First-principles data

Within DD-PBE0 on HSE06 geometries, a Lu-on-Hf substitution in ferroelectric orthorhombic HfO2 (charge 0, spin 1/2, about C1 symmetry, nucleus: Hf with 7 O at 2.05 to 2.20 Å, 3.17 Å from the atom with the most spin) (remark: a lower, rearranged state exists; the defect's images may have set the spin's place; the electron may be partly the host's own) is found to have an integrated spin magnetization in the atom's Voronoi volume of -0.006 electrons. Within DD-PBE0 on HSE06 geometries, the N-N pair (N_O–N_O) in monoclinic ZrO2 (P2_1/c, monoclinic) (charge -1, spin 1/2, on the O site with 4 Zr at a mean 2.21 Å and the O site with 4 Zr at a mean 2.21 Å, about Ci symmetry, nucleus: Zr with 5 O at 2.07 to 2.30 Å and 2 N at 2.12 to 2.26 Å, 2.12 Å from the atom with the most spin, mean of 2 alike) (remark: this charge is never the stable one) is found to have an integrated spin magnetization in the atom's Voronoi volume of 0.001 electrons. Within PBEsol on HSE06 geometries, a vanadium-on-Al substitution in AlN (charge 0, spin 1, about C3v symmetry, nucleus: V with 4 N at 1.96 to 2.01 Å, part of the defect and with the most spin) is found to have an integrated spin magnetization in the atom's Voronoi volume of 1.766 electrons. Within HSE06, La on Hf's site next to P on Si's site in HfSiO4 (I41/amd) (charge -1, spin 1/2, about C1 symmetry, nucleus: Hf with 8 O at 2.11 to 2.27 Å, 3.68 Å from the atom with the most spin) (remark: this charge is never the stable one) is found to have an integrated spin magnetization in the atom's Voronoi volume of 0.007 electrons and an integrated d spin density inside the atomic PAW sphere of 0.006 electrons. Within DD-PBE0 on HSE06 geometries, Ca on Ga's site next to a vacancy of O in β-Ga2O3 (C2/m) (charge +2, spin 1/2, on the Ga site with 4 O at a mean 1.84 Å and the O site with 3 Ga at a mean 1.91 Å, about C1 symmetry, nucleus: Ga with 6 O at 1.92 to 2.08 Å, 2.06 Å from the atom with the most spin) is found to have an integrated spin magnetization in the atom's Voronoi volume of -0.006 electrons. Within HSE06, the Mg-La pair (Mg_Hf–La_Hf) in HfZrO4 (Pc, monoclinic) (polar orthorhombic phase, Hf and Zr in alternate (001) planes, charge 0, spin 1/2, about C1 symmetry, nucleus: Hf with 8 O at 2.04 to 2.58 Å, 2.58 Å from the atom with the most spin) (remark: a lower, rearranged state exists) is found to have an integrated spin magnetization in the atom's Voronoi volume of -0.010 electrons, a p-projected spin magnetization within the atom's PAW sphere of -0.001 electrons and an integrated d spin density inside the atomic PAW sphere of -0.008 electrons. Within r²SCAN on HSE06 geometries, the P-P pair (P_In–P_In) in InP (charge +1, spin 1/2, about C1 symmetry, nucleus: In with 4 P at 2.54 to 2.59 Å, 6.42 Å from the atom with the most spin) (remark: this charge is never the stable one) is found to have an integrated spin magnetization in the atom's Voronoi volume of 0.023 electrons. The Cr interstitial in zinc-blende SiGe (an ordered alloy, charge +1, spin 5/2, about Td symmetry, nucleus: Cr with 4 Si at 2.51 Å and 6 Ge at 2.81 to 2.82 Å, part of the defect and with the most spin) was studied in HSE06, where its integrated spin magnetization in the atom's Voronoi volume equals 4.096 electrons, its s-orbital spin population in the atom's PAW sphere equals 0.033 electrons, its p-projected spin magnetization within the atom's PAW sphere equals 0.036 electrons and its integrated d spin density inside the atomic PAW sphere equals 3.826 electrons. Within HSE06, the Zn-Se pair (Zn_Si–Se_Si) in Si (charge +1, spin 1/2, about Cs symmetry, nucleus: Si with 4 Si at 2.36 to 2.37 Å, 3.82 Å from the atom with the most spin, mean of 2 alike) (remark: probably depends on the cell's size) is found to have an integrated spin magnetization in the atom's Voronoi volume of 0.030 electrons, a s-orbital spin population in the atom's PAW sphere of 0.001 electrons, a p-projected spin magnetization within the atom's PAW sphere of 0.013 electrons and an integrated d spin density inside the atomic PAW sphere of 0.001 electrons. Within DD-PBE0 on HSE06 geometries, Si on Y's site in cubic Y2O3 (Ia-3) (charge 0, spin 1/2, on the Y site with 6 O at a mean 2.28 Å, about C1 symmetry, nucleus: Si with 4 O at 1.66 to 1.69 Å, part of the defect, 3.77 Å from the atom with the most spin) (remark: this charge is never the stable one) is found to have an integrated spin magnetization in the atom's Voronoi volume of 0.005 electrons. Within HSE06, the S-S pair (S_P–S_P) in GaP (charge +1, spin 1/2, about C2v symmetry, nucleus: P with 4 Ga at 2.32 to 2.36 Å, 6.0 Å from the atom with the most spin, mean of 2 alike) (remark: this charge is never the stable one) is found to have an integrated spin magnetization in the atom's Voronoi volume of 0.016 electrons, a s-orbital spin population in the atom's PAW sphere of 0.003 electrons, a p-projected spin magnetization within the atom's PAW sphere of 0.003 electrons and an integrated d spin density inside the atomic PAW sphere of 0.001 electrons. The vacancy-F pair (Va_La–F_O) in hexagonal La2O3 (P-3m1, trigonal) (charge -3, spin 1/2, on the O site with 4 La at a mean 2.39 Å, about Cs symmetry, nucleus: La with 7 O at 2.37 to 2.80 Å, 3.86 Å from the atom with the most spin) was studied in DD-PBE0 on HSE06 geometries, where its integrated spin magnetization in the atom's Voronoi volume equals 0.076 electrons. Within r²SCAN on HSE06 geometries, S on C's site next to a vacancy of Si in 4H-SiC (P63mc) (4H polytype, charge -1, spin 1/2, on the hexagonal site of C and the quasi-cubic site of Si, about C1 symmetry, nucleus: Si with 4 C at 1.84 to 1.91 Å, 1.84 Å from the atom with the most spin) is found to have an integrated spin magnetization in the atom's Voronoi volume of 0.001 electrons. An Ir-on-Si substitution in beta-Si3N4 (P6_3/m, hexagonal) (charge -1, spin 1, about Cs symmetry, nucleus: Si with 4 N at 1.66 to 1.75 Å, 3.06 Å from the atom with the most spin, mean of 2 alike) was studied in r²SCAN on HSE06 geometries (remark: the ground state is unsure), where its integrated spin magnetization in the atom's Voronoi volume equals 0.017 electrons. Within DD-PBE0 on HSE06 geometries, the vacancy-Hf pair (Va_Al–Hf_Al) in α-Al2O3 (R-3c, rhombohedral) (charge -1, spin 1/2, about C1 symmetry, nucleus: Hf with 6 O at 1.89 to 2.23 Å, part of the defect, 7.06 Å from the atom with the most spin) is found to have an integrated spin magnetization in the atom's Voronoi volume of 0.000 electrons. The Al-Al pair (Al_Sn–Al_Sn) in cassiterite (SnO2) (charge 0, spin 1, about C1 symmetry, nucleus: Sn with 6 O at 2.02 to 2.26 Å, 4.86 Å from the atom with the most spin) was studied in r²SCAN on HSE06 geometries, where its integrated spin magnetization in the atom's Voronoi volume equals -0.006 electrons.